{"formula": "BaLa2TiO6", "sg": "C2/m", "xc": "HSE06", "enthalpy of formation [eV atom⁻¹]": -3.20}
{"formula": "ordered In0.2Ga0.4Al0.4As", "sg": "I-4m2", "xc": "TASK", "reciprocal of the direction-averaged inverse hole effective mass [m_e]": 0.230}